First-principles data

Pd5Hg2Sb in P4/mmm | r2SCAN | mass density: 13.00 g cm⁻³ | signed distance to the hull of all other phases (positive above): 42 meV/atom | cohesive energy: 3.28 eV atom⁻¹ | DOS at E_F: 0.44 per eV per atom
Ru2MnSb in Fm-3m | r2SCAN | shear modulus: 107 GPa | elastic modulus (E): 274 GPa
Y2Te3 in R-3m | HSE06+D3 | calculated direct band gap: 2.03 eV | bandgap calculated with spin–orbit coupling (SOC): 0.95 eV | mass density: 5.78 g cm⁻³ | signed distance to the hull of all other phases (positive above): 110 meV/atom
KLaTi2Bi2O2 in P4/nmm | r²SCAN+rVV10 | net spin moment: 0.00 μB/atom
Ni2AlSi in P4/mmm | r2SCAN | calculated energy gap: 0.00 eV
ordered Mg0.25Hg0.5Cd0.25Ge0.5Si0.5P2 in P1 | G₀W₀@r²SCAN (with r²SCAN's spin-orbit coupling added) | calculated min. direct gap (G0W0, incl. SOC): 2.10 eV | lowest direct bandgap relative to the fundamental bandgap (one-shot GW with spin-orbit interaction): 0.09 eV
Cs4IrSn8Sb in I4mm | r²SCAN+rVV10 | heat of formation: -0.30 eV atom⁻¹
CdHSF in P63mc | r²SCAN+rVV10 | net spin moment: 0.00 μB/atom
RbZr2OTe2 in P4/mmm | r²SCAN+rVV10 | shear modulus: 26 GPa | elastic modulus (E): 67 GPa
K2BaIrO4 in I-4m2 | r2SCAN | calculated energy gap: 1.07 eV
V7Mn6Fe2 in I4/mmm | r2SCAN | heat of formation: -0.21 eV atom⁻¹
ordered Mg0.5Zn0.5As in P21/c | r²SCAN+rVV10 | cell volume per atom: 20.5 Å³ per atom
CsRbAg2PdTe3 in Cmce, (001) surface | RPBE (remark: relaxed again to a c axis 8% longer than its try's) | E_ad of O using RPBE: 1.47 eV
Bi2HgO4 in P21/c | r²SCAN+D4 | net spin moment: 0.00 μB/atom
(010)-oriented NiIrSb2 surface in Pnnm, no spin | r²SCAN+rVV10 | specific surface energy: 1.22 J/m2
ZnP2O6N2H6 in P-3 | r²SCAN+D4 | cell volume per atom: 8.6 Å³ per atom